First-principles data

thallium (space group P63/mmc, No. 194); DFT-LDA; density of states within about 0.2 eV of the Fermi level: 0.403 states/eV per atom; mean Fermi velocity: 11.87 10⁵ m/s
Ba2ZrTiO6 (space group P4/mmm, No. 123), biaxially strained by +1% in the (100) plane; GGA-PBE; mean electron effective mass: 0.64 m_e